Calculated properties

Sr₄Ni (Cmce)
functional: r2SCAN+rVV10
real relative permittivity (n² − k²) at 633 nm: -7.8
imaginary part of the dielectric function at 633 nm: 8.9

Y2IrB6 (Pbam)
functional: DFT (r2SCAN)
real relative permittivity (n² − k²) at 633 nm: 10
imaginary part of the dielectric function at 633 nm: 14

TaIrSi (P2₁/m)
functional: DFT (r2SCAN)
real relative permittivity (n² − k²) at 633 nm: 13
imaginary part of the dielectric function at 633 nm: 26

InSn₂Te₃ (Immm)
functional: r2SCAN+rVV10
real relative permittivity (n² − k²) at 633 nm: -4.0
imaginary part of the dielectric function at 633 nm: 44

Sr₃La₃ScSe₈ (R3̄m)
functional: r2SCAN+rVV10
real relative permittivity (n² − k²) at 633 nm: 3.7
imaginary part of the dielectric function at 633 nm: 1.4

ZnSbN (Cm)
functional: r2SCAN+rVV10
real relative permittivity (n² − k²) at 633 nm: 3.0
imaginary part of the dielectric function at 633 nm: 2.3

Sc₃CSe₂ (C2/m)
functional: DFT (r2SCAN)
real relative permittivity (n² − k²) at 633 nm: 9.5
imaginary part of the dielectric function at 633 nm: 2.8

Mg₈Pt₂Au (C2/m)
functional: DFT (r2SCAN)
real relative permittivity (n² − k²) at 633 nm: -17
imaginary part of the dielectric function at 633 nm: 16

CaLaY₂ (R3m)
functional: DFT (r2SCAN)
real relative permittivity (n² − k²) at 633 nm: -4.7
imaginary part of the dielectric function at 633 nm: 17

ScPd₆Au₅ (Immm)
functional: DFT (r2SCAN)
real relative permittivity (n² − k²) at 633 nm: -3.1
imaginary part of the dielectric function at 633 nm: 23

SrPd₃Sn (Imma)
functional: DFT (r2SCAN)
real relative permittivity (n² − k²) at 633 nm: 0.44
imaginary part of the dielectric function at 633 nm: 15

Ni₅CuGe₃ (P6₃/mcm)
functional: DFT (r2SCAN)
real relative permittivity (n² − k²) at 633 nm: -0.04
imaginary part of the dielectric function at 633 nm: 13

SrIr2In3 (Cmcm)
functional: DFT (r2SCAN)
real relative permittivity (n² − k²) at 633 nm: -2.5
imaginary part of the dielectric function at 633 nm: 11

V₅Ru₄Rh (P4/mmm)
functional: DFT (r2SCAN)
real relative permittivity (n² − k²) at 633 nm: 2.5
imaginary part of the dielectric function at 633 nm: 31

Y₄AgZn₃ (P4/mmm)
functional: DFT (r2SCAN)
real relative permittivity (n² − k²) at 633 nm: -0.58
imaginary part of the dielectric function at 633 nm: 15

HfCuZn₂ (Cmcm)
functional: DFT (r2SCAN)
real relative permittivity (n² − k²) at 633 nm: -3.5
imaginary part of the dielectric function at 633 nm: 13

La2RhAgAu (P21/m)
functional: DFT (r2SCAN)
real relative permittivity (n² − k²) at 633 nm: -0.35
imaginary part of the dielectric function at 633 nm: 16

Pt₄AgZn₈ (Pmm2)
functional: DFT (r2SCAN)
real relative permittivity (n² − k²) at 633 nm: -10
imaginary part of the dielectric function at 633 nm: 15

BaSr₂Ag₂Sn₂ (R3̄m)
functional: DFT (r2SCAN)
real relative permittivity (n² − k²) at 633 nm: 6.7
imaginary part of the dielectric function at 633 nm: 18

Y₂MgZn₃ (P3̄m1)
functional: DFT (r2SCAN)
real relative permittivity (n² − k²) at 633 nm: 0.96
imaginary part of the dielectric function at 633 nm: 20

Ca₃MgPd₄ (P4/mmm)
functional: DFT (r2SCAN)
real relative permittivity (n² − k²) at 633 nm: -11
imaginary part of the dielectric function at 633 nm: 8.5

La₂Ag₃Zn₄Ga (P4̄m2)
functional: DFT (r2SCAN)
real relative permittivity (n² − k²) at 633 nm: -8.6
imaginary part of the dielectric function at 633 nm: 13

Tb₃Au₃Ga₈ (Immm)
functional: DFT (r2SCAN)
real relative permittivity (n² − k²) at 633 nm: 2.5
imaginary part of the dielectric function at 633 nm: 34

WNi₂Ir (I4̄m2)
functional: DFT (r2SCAN)
real relative permittivity (n² − k²) at 633 nm: 9.9
imaginary part of the dielectric function at 633 nm: 32